compound; space group; method; remark; net magnetic moment μ [μB per atom]
yavapaiite-type BaGeO8P2; -; r²SCAN0; -; 0.00
MgMnTe2; P-4m2; DFT-HSE06; -; 0.00
KCu2NbSe4; Ama2; r²SCANh; -; 0.00
Bi3LaNi4O12; P1; r²SCAN+U; -; 0.00
CuMgP; F-43m; DFT-r2SCAN; -; 0.00
BaSr2Br6; P-31m; DFT-r2SCAN; -; 0.00
Ta3SiC; Pnma; DFT-r2SCAN; -; 0.00
AlCu2Nd; Pnma; DFT-r2SCAN; 4f moments left out; 0.00
CuCrO2 (copper(I) chromite); P6_3/mmc; r²SCAN+U; -; 0.00
PbS3; P2_1/m; r²SCAN+rVV10; -; 0.00
Cu2In2MgS5; C222_1; DFT-r2SCAN; -; 0.00
O6SbScZn2; R3; DFT-r2SCAN; -; 0.00
As4Th3Y; Pm-3m; DFT-r2SCAN; -; 0.00
Mg5P8; C2/m; DFT-r2SCAN; -; 0.00
K2GeTe4; P21/c; r²SCAN+rVV10; -; 0.00
spinel CdAl2O4; Fd-3m; DFT-r2SCAN; -; 0.00
orthorhombic lanthanum dititanate; Cmc2_1; DFT-r2SCAN; -; 0.00
Nb5O9Sr2; P4/mmm; DFT-PBEsol; -; 0.00
Mn5FeCo4; P4/mmm; DFT-r2SCAN; the magnetic order is undecided; 1.82
KPO3 (potassium metaphosphate); Pnma; DFT-r2SCAN; -; 0.00
Na3SbTe3; P213; DFT-r2SCAN; -; 0.00
Fe3GaGe2; P6/mmm; DFT-r2SCAN; -; 0.00
K2Te2 (dipotassium ditelluride); P6_3/mmc; DFT-HSE06; -; 0.00
Lu2NiRhO6; P21/c; DFT-HSE06; -; 0.10
C6H14N4; C2/c; r²SCAN+rVV10; -; 0.00
Bi2Cs2O5; Imma; r²SCAN+rVV10; -; 0.00
Co6Dy3Sn5; Immm; DFT-r2SCAN; 4f moments left out; 0.00
Mg2Mn3O8; P6_3mc; r²SCAN+U; -; 0.69
Sb4Te3; R-3m; r²SCAN+rVV10; -; 0.00
Dy7AlS5; C2/m; DFT-r2SCAN; 4f moments left out; 0.00
O8W3; Cmmm; DFT-r2SCAN; the magnetic order is undecided; 0.10
O12Pr5Ru2; C2/m; r²SCAN+rVV10; 4f moments left out; 0.00